DFT results

Q: What does r²SCAN+rVV10 give for the NH$_4$Mo$_6$S$_{12}$·3NH$_3$ (010) surface (space group Pc, #7)?
A: The surface energy σ is 0.16 J/m^2.

Task: estimate the r²SCAN result for the (130) surface of Th2Tc3CoSi4 (space group Ccce) (no spin).
Answer: WF 3.97 eV

Q: What does r²SCAN give for the Ba$_2$SrIn$_2$O$_6$ (001) surface (space group C2/m, #12)?
A: The surface energy σ is 0.73 J/m^2.

Task: estimate the r²SCAN result for GaSb$_3$O$_6$ (space group P$\bar{1}$, #2).
Answer: computed energy band gap 3.23 eV

Q: What does r²SCAN give for NiPd15BeBi7 (space group P1) (remark: with spin-orbit coupling)?
A: The energy relative to competing phases is 85 meV/atom.

Q: What does r²SCAN give for Mg$_2$Cr$_8$Pd$_9$Pt$_4$Ag (space group P4/mmm, #123)?
A: The computed energy band gap is 0.00 eV.

Q: What does r²SCAN give for CoSi$_2$ (space group P4/mmm, #123) (remark: the magnetic order is undecided)?
A: The magnetic moment per atom is 0.00 Bohr magnetons per atom.

Task: estimate the r²SCAN result for Y$_6$ZrTe$_8$ (space group P$\bar{1}$, #2).
Answer: ρ 6.02 g/cc, energy relative to competing phases 74 meV/atom, cohesive energy per atom 4.74 eV per atom and density of states at the Fermi level 0.35 per eV per atom

Task: estimate the r²SCAN result for the (001) surface of Ti2V2C3 (space group C2/m).
Answer: WF 3.65 eV

Q: What does r²SCAN+rVV10 give for YSi$_3$ (space group P$\bar{6}$m2, #187)?
A: The shear modulus of elasticity is 44 GPa and the elastic modulus (E) is 113 GPa.

Task: estimate the r²SCAN+rVV10 result for the ordered Mg$_{0.75}$Hg$_{0.25}$Se (310) surface (space group Pm$\bar{3}$m, #221).
Answer: surface energy σ 0.58 J/m^2

Q: What does r²SCAN, with faces that a learned potential relaxed and DFT didn't give for KSm$_3$Ni$_2$Cu$_6$Si$_6$As$_2$ (space group P$\bar{4}$m2, #115)?
A: The E$_f$ (5 nm NP, from slabs relaxed by MLIP, not DFT) is -0.448 eV per atom.

Q: What does r²SCAN give for the La$_2$MnHfO$_6$ (112) surface (space group P2$_1$/c, #14) (remark: on (112), next to La, Mn and O)?
A: The r2SCAN final-state (FS) energy of H$_2$ split into neighbouring adsorbates is -0.04 eV.

Task: estimate the r²SCAN result for Ti2BiO (space group I4/mmm).
Answer: average volume per atom 20.3 Å³ per atom

Task: estimate the r²SCAN result for CaPt$_8$Cu$_{18}$Ag$_4$Zn (space group P4/mmm, #123).
Answer: average volume per atom 13.6 Å³ per atom

Q: What does r²SCAN give for Hf$_2$TaW$_2$C$_5$ (space group P3m1, #156)?
A: The E$_{form}$ is -0.57 eV per atom.

Task: estimate the r²SCAN+rVV10 result for La$_4$Cu$_2$O (space group I4/mmm, #139).
Answer: bulk modulus 66 GPa

Q: What does r²SCAN give for the NiZnP (311) surface (space group F$\bar{4}$3m, #216) (NSP calculation)?
A: The surface energy σ is 0.93 J/m^2.

Task: estimate the HSE06 with spin-orbit coupling result for YCuS$_2$ (space group Pnma, #62).
Answer: HSE06 band gap reduction due to spin-orbit coupling 0.01 eV

Task: estimate the r²SCAN result for KHf$_2$V$_3$O$_{12}$ (space group R$\bar{3}$c, #167).
Answer: E$_{form}$ -2.99 eV per atom

Q: What does r²SCAN give for Cr$_4$ZrN$_5$ (space group I4/m, #87)?
A: The shear modulus of elasticity is 165 GPa and the elastic modulus (E) is 403 GPa.

Q: What does r²SCAN give for the (001) surface of ThGa (space group I41/amd) (slab: large)?
A: The hydrogen adsorption energy calculated with the r²SCAN functional is -0.51 eV, the nitrogen adsorption energy calculated with the r²SCAN functional is -1.66 eV and the E$_{ads}$(H) − E$_{ads}$(N) (r2SCAN) is 1.15 eV.

Q: What does r²SCAN give for Fe$_2$Au$_3$B (space group P2$_1$/m, #11)?
A: The computed energy band gap is 0.00 eV.

Task: estimate the r²SCAN result for Co$_3$VN$_4$ (space group P$\bar{4}$3m, #215).
Answer: magnetic moment per atom 0.26 Bohr magnetons per atom